At the PBEsol level, trigonal C6 Si5 Sn1 (P3m1) (uniaxial strain ε = -1.5% along [0001]) shows a volume of 11 Å³ per atom.
According to PBEsol, monoclinic Co1 Hf1 Pt2 Si4 (Pm) has a calculated band gap of 0.0 eV.